Calculated properties

## trigonal Ni<sub>2</sub>ZnAl<sub>2</sub> (0001) in P-3m1, no. 164, 14.6-Å-thick slab
PBEsol results
electronic density of states near the Fermi level (within about 0.2 eV): 0.481 states/eV per atom

## tetragonal Zr<sub>2</sub>VMnGe<sub>2</sub> (001) in P-4m2, no. 115, 21.2-Å-thick slab
r2SCAN results
remark: doubtful
electronic density of states near the Fermi level (within about 0.2 eV): 0.547 states/eV per atom
degree of spin polarisation around E<sub>F</sub>: 17.80 %
maximum spin magnetic moment on a single atom: 2.986 Bohr magnetons

## AgCuNiSn in Ama2, (010) surface, 13.4 Å film
r2SCAN results
electronic density of states near the Fermi level (within about 0.2 eV): 0.470 states/eV per atom

## AuSn5Sb4 in I4/mmm, (100) surface, 8.5 Å film
PBEsol results
remark: doubtful
electronic density of states near the Fermi level (within about 0.2 eV): 0.432 states/eV per atom

## Ir2Ni3 in R-3m, (10-11) surface, 4.5 Å film
PBEsol results
electronic density of states near the Fermi level (within about 0.2 eV): 1.993 states/eV per atom
degree of spin polarisation around E<sub>F</sub>: -30.38 %
maximum spin magnetic moment on a single atom: 0.676 Bohr magnetons

## La2CuSn6 in Amm2
HISS results
remark: doubtful
electronic density of states near the Fermi level (within about 0.2 eV): 0.165 states/eV per atom

## half-Heusler ErAuSn (110) in F-43m, no. 216, 4.7-Å-thick slab
PBEsol results
electronic density of states near the Fermi level (within about 0.2 eV): 3.019 states/eV per atom
degree of spin polarisation around E<sub>F</sub>: -78.05 %
maximum spin magnetic moment on a single atom: 2.426 Bohr magnetons

## W3Ag in Immm, (010) surface, 6.6 Å film
r2SCAN results
electronic density of states near the Fermi level (within about 0.2 eV): 0.922 states/eV per atom

## tetragonal TaAl (101) in I4<sub>1</sub>/amd, no. 141, 10.7-Å-thick slab
r2SCAN+SOC results
electronic density of states near the Fermi level (within about 0.2 eV): 0.613 states/eV per atom

## tetragonal LaRhBN (001) in P4/nmm, no. 129, 14.9-Å-thick slab
HSE06 results
electronic density of states near the Fermi level (within about 0.2 eV): 0.192 states/eV per atom

## tetragonal Zr<sub>2</sub>AuAl<sub>2</sub> (100) in P4/mbm, no. 127, 16.4-Å-thick slab
HISS+SOC results
electronic density of states near the Fermi level (within about 0.2 eV): 0.292 states/eV per atom

## tetragonal Fe<sub>5</sub>Ir (101) in P4/mmm, no. 123, 10.7-Å-thick slab
r2SCAN results
electronic density of states near the Fermi level (within about 0.2 eV): 0.563 states/eV per atom
degree of spin polarisation around E<sub>F</sub>: -41.97 %
maximum spin magnetic moment on a single atom: 3.304 Bohr magnetons